Simulation summary

Within CCSD(T) with measured sublimation enthalpies and rev-vdW-DF2's formation energy of the solid, the deposition of one formula unit of solid RuAl from one RuF5(g) and 4 AlH(CH3)2(g), releasing 2 Al(CH3)2F(g), AlF3(g) and 4 CH4(g) is found to have a reaction enthalpy at 298 K of -18.34 eV.

Within ωB97M-V with measured sublimation enthalpies and rev-vdW-DF2's formation energy of the solid, the reaction Cu(hfac)(cod)(g) + 7/6 [AlH(CH3)2]3(g) → CuAl2(s) + Al(hfac)(CH3)2(g) + 1/2 Al(CH3)3(g) + cod(g) + 7/2 CH4(g) (cod: 1,5-cyclooctadiene, hfac: hexafluoroacetylacetonate) (remark: this method missed its lab check) is found to have a reaction enthalpy at 298 K of -3.02 eV.

the reaction Ni(EtCp)2(g) → Ni(s) + 2 cyclo[C(CHCH3)CHCHCHCH](g) + H2(g) was studied in ωB97M-V with measured sublimation enthalpies (remark: this method missed its lab check), where its reaction enthalpy at 298 K equals 1.56 eV.

the reaction Ru(CH2CHCHCH2)(PhEt)(g) + 4 CH3CH2OH(g) → Ru(s) + 4 CH3CHO(g) + 6 C2H4(g) (PhEt: ethylbenzene) was studied in ωB97M(2) with measured sublimation enthalpies (remark: the same calculation in ωB97M-V missed its lab check), where its reaction enthalpy at 298 K equals 4.65 eV.